First-principles data

- ordered Hf₀.₅Zr₀.₅O₂ in No. 7, (Ta_Hf + V_Zr) complex, polar orthorhombic phase, alternating Hf/Zr (001) layers, charge state -3: DFT (r2SCAN) Bader atomic charge at a single Hf site (distance to defect centre: 3.8 Å) 2.64 e, partial charge q from Bader analysis of one O atom 4.0 Å away from the defect center, the lower in signed value of 2 types there -1.33 e, O QTAIM charge (single atom, 4.0 Å from the defect centre, higher-valued of 2 site types there) -1.26 e, Bader atomic charge at a single O site (distance to defect centre: 4.2 Å) -1.29 e, Bader atomic charge at a single Hf site (distance to defect centre: 4.7 Å) 2.65 e
- α-Al2O3 in R-3c, Hf on Al's site next to Si on Al's site, charge -2, atom: Hf with 6 O at 1.98 to 2.24 Å, part of the defect: DFT (r2SCAN) QTAIM atomic charge of Hf in the ground state 2.38 e